A Ga atom (neighbours O at 1.92, 1.93, 2.01, 2.15 and 2.33 Å; H at 1.67 Å; nearest metal Ga at 2.83 Å; 1.67 Å from the defect) at an O vacancy holding one H (charge +1; as H on metal; the missing O was bonded to 1 In, 1 Ga and 2 Zn; nearest metals Ga at 1.9 Å, In at 2.2 Å, Zn at 2.3 Å, Zn at 2.5 Å and Zn at 3.6 Å) in non-crystalline InGaZnO4 formed by cooling at 270 kelvin per picosecond was studied in DFT-r2SCAN (remark: not checked against measurements; a learned potential made the glass; includes a lasting rearrangement of the glass; without the cell's charged background, about 0.2 eV higher per unit of positive charge; with the core hole its sign may differ), where its Ga 1s XPS binding energy shift (initial-state approximation) referenced to the mean of all Ga sites in the defect-free film equals 0.07 eV and its initial-state Ga 1s core-level binding energy shift relative to the same atom in the defect-free structure equals 0.19 eV.